DFT results

| Crystal | Symmetry | Case | Functional | Crystal density [g/cm3] | Cohesive energy per atom [eV/atom] | Fermi-level density of states [per eV per atom] |
|---|---|---|---|---|---|---|
| TaRh2Pt | P4/mmm | treated as non-magnetic | DFT-r2SCAN | 16.35 | 6.85 | 0.677 |